{"formula": "Cu (copper)", "sg": "Fm-3m, #225", "case": "Ag_Cu–Cl_Cu defect pair, 108-site supercell, pair separation 4.34 Å, lattice-site separation 4.37 Å, 2 common host neighbors", "xc": "DFT-r2SCAN", "change in relaxation volume upon pair formation [Å3]": -0.1, "maximum host-atom displacement [Å]": 0.11, "Ag Bader charge [e]": -0.17, "nearest Ag–Cu separation [Å]": 2.57, "offset Δr(Ag) from the lattice site [Å]": 0.00, "Cl Bader charge [e]": -0.61}